First-principles data

Task: estimate the DD-RSH-CAM result for Nb replacing Sn (NbSn) in stannic sulfide (R$\bar{3}$m) (Wyckoff site 6c, atomic coordinates 0, 0, 0.44).
Answer: (0/-) defect level above the top of the valence band 2.06 eV and (0/-) defect level below the bottom of the conduction band 0.59 eV

Q: What does HSE06 hybrid DFT give for antisite P on the B sublattice (PB) in wurtzite boron monophosphide?
A: The (2+/+) defect level above the top of the valence band is 0.81 eV, the (2+/+) defect level below the bottom of the conduction band is 0.90 eV, the (+/0) defect level above the top of the valence band is 1.36 eV and the (+/0) defect level below the bottom of the conduction band is 0.35 eV.

Task: estimate the HSE06 hybrid DFT result for the Mo vacancy (VMo) in ordered MoSe$_{1.5}$S$_{0.5}$ (P3m1) (1b position, fractional coordinates 1/3, 2/3, 0.49).
Answer: (+/0) defect level above the top of the valence band 0.16 eV

Q: What does r2SCAN+rVV10 with HSE06 band edges give for interstitial Pt (Pt$_\text{i}$) in Pt2 S6 Sn1 (C2/m) (remark: further charges may be stable)?
A: The (2+/0) defect level above the top of the valence band is 0.97 eV and the (2+/0) defect level below the bottom of the conduction band is 0.96 eV.